DFT results

SrSn₅Te₆ [C2/m, no. 12] | SevenNet-0 (machine-learned potential) | formation energy -0.53 eV per atom
Pd₂Te₃ [R3̄, no. 148] | BEEF-vdW (remark: doubtful: it includes the strain energy of another functional's geometry) | formation energy -0.27 eV per atom
Cs₄TeSeO₈ [Cmmm, no. 65] | DFT (PBEsol) | formation energy -1.22 eV per atom
Ag2CuIn4 [C2/m] | MACE-MPA-0 (machine-learned potential) | formation energy -0.01 eV per atom
GaB₄As₂P₂Sb [P1, no. 1] | HSE06 hybrid DFT | formation energy -0.12 eV per atom
Ru₆RhAl₇ [P4/mmm, no. 123] | DFT (PBEsol) | formation energy -0.70 eV per atom
BaZnBiSb [I4/mmm, no. 139] | r2SCAN meta-GGA | formation energy -0.71 eV per atom
Sc₂AlN₃ [C2/m, no. 12] | r2SCAN meta-GGA | formation energy -1.85 eV per atom
HfIrCuAl [F4̄3m, no. 216] | DFT-LDA (remark: doubtful: it includes the strain energy of another functional's geometry) | formation energy -0.67 eV per atom
CaLaPd₄Ga₂ [P6̄m2, no. 187] | WC (remark: doubtful: it includes the strain energy of another functional's geometry) | formation energy -0.78 eV per atom
Ti₂CoNi₂Si₄ [P3m1, no. 156] | OFR2 (remark: doubtful: it includes the strain energy of another functional's geometry) | formation energy -0.63 eV per atom
NbAu2 [I4/mmm] | r2SCAN meta-GGA | formation energy -0.16 eV per atom
Mg₄CuSe₅ [Immm, no. 71] | PET-MAD-S 1.6 (machine-learned potential) | formation energy -1.13 eV per atom
Hf₂CoNi₃Si₄ [P4̄m2, no. 115] | HSE06 hybrid DFT (remark: doubtful: it includes the strain energy of another functional's geometry) | formation energy -0.78 eV per atom
ZrW2O8 [P-3m1], sheet, 1 layer | rVV10 | formation energy -2.55 eV per atom
VRu₃ [Pm3̄m, no. 221] | PET-OMat-S (machine-learned potential) | formation energy -0.07 eV per atom
CaAsP₂ [P1̄, no. 2] | RPA@r²SCAN | formation energy -0.64 eV per atom
LaY₂ScIn₄ [R3̄m, no. 166] | DFT (PBEsol) | formation energy -0.50 eV per atom
HfZr₃Ti₂Ni₂ [I4mm, no. 107] | optB88-vdW (remark: doubtful: it includes the strain energy of another functional's geometry) | formation energy -0.19 eV per atom
BaIr₂As₂ [I4/mmm, no. 139] | MS-PBEl (remark: doubtful: it includes the strain energy of another functional's geometry) | formation energy -0.65 eV per atom
ZrTiSeTe₃ [Pm, no. 6] | r²SCAN+rVV10 | formation energy -1.05 eV per atom
MgBe₃C₄N₈ [I222, no. 23] | PET-OMat-S (machine-learned potential) | formation energy -0.56 eV per atom
Hf₄Zr₂CO₂ [C2/m, no. 12] | vdW-DF2 | formation energy -1.44 eV per atom
YMoN₃ [Ama2, no. 40] | PET-OMat-S (machine-learned potential) | formation energy -0.99 eV per atom